Computed values

formula  system  functional  result
bare monoclinic HfO2(-111)  recoil ejection of O from the surface, kick along the outward normal to the O atom, which has 4 O-Hf bonds to the surface and lies 1.94 Å below the highest atom, 1.31 nm² cell at 0 K, one trajectory after a recoil of 13.7 eV  r2SCAN molecular dynamics  magnetic moment from the spin density inside the O's atomic spheres at a simulation time of 41.61 fs 1.03 μ_B; magnetic moment from the spin density inside the O's atomic spheres at a simulation time of 51.84 fs 1.07 μ_B; magnetic moment from the spin density inside the O's atomic spheres at a simulation time of 63.24 fs 1.15 μ_B; magnetic moment from the spin density inside the O's atomic spheres at a simulation time of 75.54 fs 1.27 μ_B
initially clean Al(100) with 6.3 O atoms added per nm²  recoil ejection of O from the surface, single trajectory, topmost O bonded to 3 Al atoms of the slab and given 11.14 eV of kinetic energy along the outward normal, 1.27 nm² supercell, T = 0 K  r2SCAN molecular dynamics  magnetic moment from the spin density inside the O's atomic spheres at a simulation time of 4.72 fs 0.00 μ_B; magnetic moment from the spin density inside the O's atomic spheres at a simulation time of 9.95 fs 0.00 μ_B; magnetic moment from the spin density inside the O's atomic spheres at a simulation time of 15.13 fs 0.50 μ_B; magnetic moment from the spin density inside the O's atomic spheres at a simulation time of 22.81 fs 0.90 μ_B; magnetic moment from the spin density inside the O's atomic spheres at a simulation time of 32.21 fs 1.07 μ_B; magnetic moment from the spin density inside the O's atomic spheres at a simulation time of 41.24 fs 1.17 μ_B